Simulation summary

crystal & space group & functional & theoretical smallest direct gap [eV] \\
\hline
Na$_9$Li$_{19}$Si$_7$O$_{28}$ & P1 & r2SCAN & 4.48 \\
RbPaO$_3$ & Pm$\bar{3}$m & HSE06 & 5.23 \\
MoS$_3$Cl & C2 & r2SCAN+D4 & 1.06 \\
KYF$_4$ & P4/mmm & HSE06 & 9.21 \\